According to rev-vdW-DF2, an ordered monolayer of the silanetriol C4H12O3Si (O-H* + R-Si(OH)3 → O-Si(OH)2R* + H2O, R = butyl) on hydroxylated α-Al2O3(0001), with 15.3 bridging OH per nm² (3.41 molecules per nm², 2 per cell) (remark: this kind of calculation missed its lab check; such tilts were far too large; the silanes aren't cross-linked) has a mean tilt of the tails from the surface normal of 20 degrees.

According to DFT (r2SCAN), an O atom (neighbours Ga at 1.90 Å (which has 4 O), In at 2.12 Å (5 O), In at 2.30 Å (5 O), In at 2.59 Å (6 O); 3.93 Å from the defect) at an O vacancy (charge +2; the missing O was bonded to 1 In, 1 Ga and 1 Zn; nearest metals In at 2.2 Å, Ga at 2.4 Å, Zn at 2.7 Å, Zn at 2.8 Å and In at 3.2 Å) in amorphous InGaZnO4 (remark: such values missed their lab check; a learned potential made the glass; the sign means little, as η is near 1) has a quadrupole coupling C_Q of ¹⁷O of 3.57 MHz and a field-gradient asymmetry η of 0.86.

At the hybrid DFT (HSE06) level, a Ga vacancy near the interface of Al2O3 on GaN(0001) (3.4 Å into GaN from interface 1, Ga-polarity (0001) face of GaN touching Al$_{2}$O$_{3}$, 4 bonds to N) (remark: one site in one model; shallow levels aren't counted; the defect moves or rebonds away from this site; includes a wider rearrangement of the stack) shows a stable charge with the Fermi level at the VBM of GaN of 4 e and a stable charge with the Fermi level at the CBM of GaN of -3 e.

According to RPBE, anti-rutile dititanium nitride (remark: not checked against measurements) has a product ρλ of resistivity and mean free path (constant mean free path, along a) of 20.2 ×10⁻¹⁶ Ω m², a product ρλ of resistivity and mean free path (constant mean free path, along c) of 7.67 ×10⁻¹⁶ Ω m² and a product ρλ of resistivity and mean free path (constant mean free path, averaged over directions) of 13.1 ×10⁻¹⁶ Ω m².

At the RPBE ΔSCF on r²SCAN+rVV10 geometries level, an I atom (in H2ISi; bonded to Si, and to 3 Cu of the surface) of reacted SiH2I2 (split into H2ISi (on Cu) and I (on Cu)) on bare Cu(111) slab (adsorbed at an areal density of 1.14/nm²) (remark: its lab check passed, but had no case like this; other products may be lower) shows a core-level I 3d5/2 binding energy (from the Fermi level, calibrated to one measured line) of 619.86 eV.

According to HSE06-D3(BJ)//r²SCAN+rVV10, the reaction GeH4(g) → GeH3* + H* (dissociative adsorption) at the two atoms of one dimer (bare Ge and bare Ge) on clean Ge(001)-2x1 (A = 2.56 nm² per surface cell) (remark: r2SCAN+rVV10 missed its lab check on barriers) has an activation barrier (from the adsorbed state) of 0.72 eV, a transition-state energy (relative to the separated reactants) of 0.22 eV, a reverse barrier of 1.91 eV and an overall barrier (largest rise from any state to a later one) of 0.72 eV.

At the DFT (r2SCAN) level, scandium-doped AlN, rocksalt phase, doping level 12.5% of cation sites (relaxed lattice parameters and positions (zero stress), one Al$_{42}$Sc$_{6}$N$_{48}$ SQS, no configurational averaging) (remark: the same calculation in r2SCAN+rVV10 missed its lab check) shows an energy relative to the wurtzite phase of 271.3 meV per formula unit.

According to PBEsol with a finer k-mesh on r²SCAN+rVV10 geometries, a polar Pca2_1 HfO$_{2}$(001) slab between two IrAl(110) electrodes held at the same potential (MFM stack with abrupt interfaces, single-domain FE of 8 cation layers, CsCl-type IrAl strained to the FE lattice, P counted from nonpolar cubic fluorite) (remark: the same calculation in HSE06 missed its lab check; sensitive to the k-mesh) has an electron barrier (interface that the polarization points away from) of 2.25 eV, an electron barrier (interface that the polarization points toward) of 2.19 eV, a hole barrier (interface that the polarization points away from) of 2.14 eV and a hole barrier (interface that the polarization points toward) of 2.21 eV.

According to PBE0-D3(BJ), gaseous Ga(NEt2)3 has a Ga-N distance (centre to ligand) of 1.827 Å, an intrinsic atomic orbital charge on the central Ga of 0.87 e and a Bader charge on the central Ga of 1.65 e.

According to LDA + Landauer transport, manganese on the Al sublattice at the Σ5 (210)[001] symmetric tilt grain boundary in L1₂-ordered Al$_{3}$Sc (solute coverage 2.68 atoms/nm²) (remark: the same calculation in r2SCAN missed its lab check on pure metals' clean boundaries; what a magnetic solute adds depends strongly on the functional; may not be converged) has a specific resistance of one spin channel alone (spin up) of 5.06 fΩ m² and a specific resistance of one spin channel alone (spin down) of 4.14 fΩ m².

According to optB88-vdW//rev-vdW-DF2, the reaction Rh(acac)3(g) + 3/2 SiH4(g) → Rh(s) + 3/2 SiH3OC(CH3)(CHC(CH3)(O))(g) + 3/2 Hacac(g) (Hacac: acetylacetone (enol), acac: acetylacetonate) (remark: this method missed its lab check, putting depositions too far uphill) has an electronic reaction energy of -0.80 eV, a reaction free energy with each gas at 1 bar (200 °C) of -1.46 eV, a reaction free energy with each gas at 1 bar (300 °C) of -1.62 eV and a reaction free energy with each gas at 1 bar (400 °C) of -1.77 eV.

According to RPBE//rev-vdW-DF2, the reaction SiHN(CH3)2* → N(CH3)2* + SiH* on Si/Ti-terminated C54-TiSi2(131) (axes a < b < c) (remark: not checked against measurements) has a reaction energy (each species adsorbed separately) of -0.01 eV.